Calculated properties

| Formula | Symmetry | Case | Method | Remark | Result | observed |
|---|---|---|---|---|---|---|
| cubic Cu | Fm-3m | cleavage along a (111) plane doped with Se at Cu sites, 4.52 Se per nm² or 1 per 4 primitive cells of the plane, neutral cell, cut between atomic planes 2.06 Å apart, with Se on the relaxed surface after cleaving | DFT (r2SCAN) | - | workfunction (of the face with Se) 4.91 eV | - |
| orthorhombic TiSi2(110) surface | Fddd | outer planes as cut: Si2/Si2/Ti2/Si2 at depths of 0.0/0.7/1.4/2.1 Å, axes: 4.8 × 8.3 × 8.5 Å | rev-vdW-DF2 | not checked against measurements | workfunction 4.53 eV | TiSi2 (Fddd): work function 3.95 eV |
| pseudomorphic niobium monolayer on tungsten (110) | - | - | RPBE | the added element's arrangement is assumed | workfunction 4.36 eV | - |
| cubic RuAl | Pm-3m | (2 -1 1) face, unreconstructed, vicinal to Al-ended (100), second lowest-energy edge termination in PBEsol at midway chemical potentials, whose least coordinated atom is Al with 4 neighbours, with 1 more Al atom per period than the crystal and its terraces would have | r²SCAN+rVV10 on rescaled PBEsol geometries | not checked against measurements | workfunction 4.19 eV | - |
| CoSi2 | - | (375) surface, fluorite structure, unreconstructed, terrace ending in a whole Si-Co-Si layer, vicinal to (111), second lowest-energy edge termination in PBEsol at midway chemical potentials, whose least coordinated atom is Si with 5 neighbours, stoichiometric | LDA on rescaled PBEsol geometries | not checked against measurements | workfunction 5.09 eV | - |
| cubic TiN | Fm-3m | nitrogen-terminated (111) face, unreconstructed | DFT (PBEsol) | not checked against measurements | workfunction 7.03 eV | - |
| Ru | P63/mmc | (3-1-20) surface, unreconstructed, terrace ending in a close pair of planes, vicinal to (10-10), lowest-energy edge termination in PBEsol, whose least coordinated atom is Ru with 7 neighbours | DFT (PBEsol) | not checked against measurements | workfunction 4.59 eV | Ru (hcp, P63/mmc): work function 4.8 eV (polycrystal) |
| orthorhombic HfSi(110) surface | Pnma | outer planes as cut: Si/Hf/Hf/Si at depths of 0.0/0.4/0.9/1.4 Å, axes: 6.9 × 3.8 × 5.2 Å | RPBE//rev-vdW-DF2 | not checked against measurements | workfunction 3.89 eV | - |
| NiAl | Pm-3m | (5 5 -1) surface, unreconstructed, vicinal to (110), lowest-energy edge termination in PBEsol at midway chemical potentials, whose least coordinated atom is Al with 7 neighbours, with 0.5 more Al atoms per period than the crystal and its terraces would have | LDA on rescaled PBEsol geometries | not checked against measurements | workfunction 4.84 eV | - |
| Ni2Si | Pnma | (101) surface, outer planes as cut: Si/Si/Ni/Ni at depths of 0.0/0.8/1.1/1.4 Å, axes: 5.0 × 3.7 × 7.0 Å | r²SCAN+rVV10//rev-vdW-DF2 | not checked against measurements | workfunction 4.78 eV | Ni2Si (Pnma): work function 4.79 eV (polycrystal) |
| Mn-doped Ir(111) with 0.25 ML Mn substituted in the surface layer | - | - | RPBE | the added element's arrangement is assumed | workfunction 5.12 eV | - |
| cubic NiSi2(100) surface | Fm-3m | outer planes as cut: Si2/Ni/Si2/Ni at depths of 0.0/1.4/2.7/4.1 Å | optB88-vdW//rev-vdW-DF2 | not checked against measurements | workfunction 4.95 eV | NiSi2 (Fm-3m): work function 5.03 eV |
| Sb-doped Rh(111) with 0.25 ML Sb substituted in the surface layer | - | - | DFT (PBEsol) | the added element's arrangement is assumed | workfunction 4.82 eV | - |
| Sb-doped Mo(110) with 0.25 ML Sb substituted in the surface layer | - | - | RPBE | the added element's arrangement is assumed | workfunction 4.13 eV | - |
| hexagonal Co(11-26) surface | P63/mmc | unreconstructed, vicinal to (0001) | LDA on rescaled PBEsol geometries | not checked against measurements | workfunction 4.71 eV | Co (hcp, P63/mmc): work function 5 eV |